{"compound": "Ti₂Pt₂NiCuAl₂", "space_group": "P-4m2", "system": "[001] axis strained uniaxially by -1%", "method": "SG4", "N(E) within ~0.2 eV of EF [states/eV per atom]": 0.635, "strain-induced change in total energy [meV per atom]": 0.140, "uniaxial stress (tension positive) [GPa]": -0.347}
{"compound": "indium(I) sulfide (In₂S)", "space_group": "P-3m1", "method": "WC", "N(E) within ~0.2 eV of EF [states/eV per atom]": 0.299, "mean magnitude of the group velocity on the Fermi surface [10⁵ m/s]": 7.946}
{"compound": "Hf₃Te₂", "space_group": "I4/mmm", "system": "under biaxial strain of +1.5% in the (001) plane, other dimensions fixed", "method": "optB88-vdW", "N(E) within ~0.2 eV of EF [states/eV per atom]": 0.595, "avg. in-plane stress (+ = tension) [GPa]": 3.046}
{"compound": "HfTiNiSi₃", "space_group": "Amm2", "method": "vdW-DF3-opt2", "N(E) within ~0.2 eV of EF [states/eV per atom]": 0.718}
{"compound": "ordered CaSnAs₀.₅P₀.₅", "space_group": "P4mm", "method": "optB88-vdW", "N(E) within ~0.2 eV of EF [states/eV per atom]": 0.243}
{"compound": "C40 tantalum digermanide", "method": "r2SCAN", "N(E) within ~0.2 eV of EF [states/eV per atom]": 0.359}
{"compound": "MgTi₂Mo", "space_group": "P4/mmm", "method": "optB88-vdW", "N(E) within ~0.2 eV of EF [states/eV per atom]": 1.090, "mean magnitude of the group velocity on the Fermi surface [10⁵ m/s]": 2.560}
{"compound": "SrPtP", "space_group": "P-6m2", "method": "HSE06", "N(E) within ~0.2 eV of EF [states/eV per atom]": 0.335, "mean magnitude of the group velocity on the Fermi surface [10⁵ m/s]": 7.943}
{"compound": "NbVPt₂", "space_group": "P4/mmm", "method": "LDA", "N(E) within ~0.2 eV of EF [states/eV per atom]": 0.634, "mean magnitude of the group velocity on the Fermi surface [10⁵ m/s]": 5.027}
{"compound": "In2Al2N3As", "space_group": "Pm", "system": "-3% biaxial strain in the (001) plane, other dimensions held", "method": "SOGGA", "N(E) within ~0.2 eV of EF [states/eV per atom]": 0.136, "strain-induced change in total energy [meV per atom]": 26.66, "avg. in-plane stress (+ = tension) [GPa]": -9.842}
{"compound": "CuAuSn₈", "space_group": "C222", "method": "r2SCAN", "N(E) within ~0.2 eV of EF [states/eV per atom]": 0.415}
{"compound": "NbW4Mo", "space_group": "C2/m", "system": "at 6 GPa", "method": "v2-sregTM", "N(E) within ~0.2 eV of EF [states/eV per atom]": 0.392}
{"compound": "Ba₂Li₃Ge", "space_group": "R-3m", "system": "cell parameters taken from Ba₂Mg₃Ge", "method": "HSE06", "N(E) within ~0.2 eV of EF [states/eV per atom]": 0.981}
{"compound": "RuW₂N₃", "space_group": "Cm", "method": "AM05", "N(E) within ~0.2 eV of EF [states/eV per atom]": 0.302}
{"compound": "HfAl₇", "space_group": "Fm-3m", "method": "LDA", "N(E) within ~0.2 eV of EF [states/eV per atom]": 0.538}
{"compound": "PdTeSe", "space_group": "P3m1", "method": "sX-LDA", "N(E) within ~0.2 eV of EF [states/eV per atom]": 0.363, "mean magnitude of the group velocity on the Fermi surface [10⁵ m/s]": 6.693}
{"compound": "BaCdAl", "space_group": "I4/mmm", "method": "r2SCAN", "N(E) within ~0.2 eV of EF [states/eV per atom]": 0.609}
{"compound": "BaRh₂GeAs", "space_group": "I4mm", "method": "PBEsol", "N(E) within ~0.2 eV of EF [states/eV per atom]": 0.458, "shear modulus (VRH average) [GPa]": 43.57, "VRH Young's modulus [GPa]": 110.5, "elastic constant C11 [GPa]": 159.1, "elastic constant C12 [GPa]": 65.37, "elastic constant C13 [GPa]": 55.09}
{"compound": "BaMg", "space_group": "Fd-3m", "method": "r2SCAN+SOC", "N(E) within ~0.2 eV of EF [states/eV per atom]": 0.220}
{"compound": "AgCuSb", "space_group": "F-43m", "system": "under biaxial strain of -4.5% in the (001) plane, other dimensions fixed", "method": "HSE06", "N(E) within ~0.2 eV of EF [states/eV per atom]": 0.268, "mean magnitude of the group velocity on the Fermi surface [10⁵ m/s]": 12.15, "strain-induced change in total energy [meV per atom]": 49.56, "avg. in-plane stress (+ = tension) [GPa]": -10.16}
{"compound": "Hf₂Nb₂CN₃", "space_group": "Pmmm", "method": "LAK", "N(E) within ~0.2 eV of EF [states/eV per atom]": 0.363}
{"compound": "CdSn₃TeSSe₂", "space_group": "Amm2", "method": "HSE06", "N(E) within ~0.2 eV of EF [states/eV per atom]": 0.059}
{"compound": "Y₂HfNbSi₂", "space_group": "P-4m2", "system": "cell parameters taken from Y₂TaNbSi₂", "method": "HSE06", "N(E) within ~0.2 eV of EF [states/eV per atom]": 0.609}
{"compound": "ZnLa₂", "space_group": "P4/mmm", "method": "HSE06", "N(E) within ~0.2 eV of EF [states/eV per atom]": 0.879, "shear modulus (VRH average) [GPa]": 22.12, "VRH Young's modulus [GPa]": 54.46, "elastic constant C11 [GPa]": 62.79, "elastic constant C12 [GPa]": 21.99, "elastic constant C13 [GPa]": 23.45}
{"compound": "Nb₅Ir", "space_group": "Cmmm", "system": "cell parameters taken from V₅Ir", "method": "HSE06", "N(E) within ~0.2 eV of EF [states/eV per atom]": 0.513}
{"compound": "GdFe₂", "space_group": "Fd-3m", "method": "rVV10+U", "remark": "not the ground state", "N(E) within ~0.2 eV of EF [states/eV per atom]": 1.270, "spin polarization ratio near the Fermi energy [%]": -21.75, "largest local magnetic moment (spin contribution) [Bohr magnetons]": 6.861}
{"compound": "LaGa₂Ge₂", "space_group": "P-3m1", "method": "r2SCAN", "N(E) within ~0.2 eV of EF [states/eV per atom]": 0.353, "unscreened plasma energy averaged over polarisation directions [eV]": 4.101, "basal-plane Drude plasma energy ħω_p [eV]": 4.828, "Drude plasma energy ħω_p along the c axis [eV]": 1.961, "(ρλ)_avg over directions [10⁻¹⁶ Ω m²]": 20.79, "resistivity–mean free path product in the basal plane [10⁻¹⁶ Ω m²]": 15.45}
{"compound": "Sr₂AgGa₃", "space_group": "Pmm2", "method": "HSE06", "N(E) within ~0.2 eV of EF [states/eV per atom]": 0.514}
{"compound": "Zr₂CdN", "space_group": "Cmcm", "method": "r2SCAN", "N(E) within ~0.2 eV of EF [states/eV per atom]": 0.466}
{"compound": "D019 MoIr₃", "method": "LDA", "remark": "doubtful", "N(E) within ~0.2 eV of EF [states/eV per atom]": 0.665}
{"compound": "V₆Mo", "space_group": "R-3", "system": "biaxially strained by +3% in the (0001) plane", "method": "PBEsol", "N(E) within ~0.2 eV of EF [states/eV per atom]": 1.463, "strain-induced change in total energy [meV per atom]": 13.33, "avg. in-plane stress (+ = tension) [GPa]": 5.084}
{"compound": "nickel diphosphide (NiP₂)", "space_group": "Pnnm", "system": "cell parameters taken from NiAs₂", "method": "mBEEF", "N(E) within ~0.2 eV of EF [states/eV per atom]": 0.329}